r2SCAN with HSE06 band edges predicts that a La/In2AsP(001) stack (remark: this method failed a lab check: a barrier's change between two contacts on one III–V crystal; this method failed a lab check: a barrier's change between two nitrides or other such compounds on Si or Ge) has an electron barrier of -0.447 eV and a hole barrier of 1.20 eV.
r2SCAN+rVV10 gives Fm-3m Al(100) on P213 RhSi(100), fit 4 a work of separation of 2.54 J/m², a shortest distance across of 2.38 Å and a contact potential of -0.0792 eV.
r2SCAN+rVV10 predicts that Fm-3m Au(100) on F-43m ScPtSb(100) has a shortest distance across of 2.72 Å and an interface dipole of 1.15 eV.
r2SCAN+rVV10 with HSE06 band edges gives tetragonal MgF2(110)/tetragonal HfO2(100) a valence offset (film less substrate) of -2.95 eV and a conduction offset (film less substrate) of 0.378 eV.
r2SCAN+rVV10 gives hexagonal Ru(10-10) covered by C40 TaGe2(10-11), fit 4 a work of separation of 4.20 J/m², a shortest distance across of 2.36 Å and a contact potential of -0.197 eV.
r2SCAN+rVV10 with HSE06 band edges predicts that WSe2 on BiClTe has an electron barrier from the lower sheet into the upper of 0.893 eV.
r2SCAN+rVV10 predicts that MoTeS/HfNI bilayer has a binding energy of 16.7 meV/Å², a spacing of 3.58 Å and an interface dipole of 0.141 eV.
PBE0 gives Rb2LaNb2O7Cl [P4/mmm] a net moment of 0.00 μB per atom.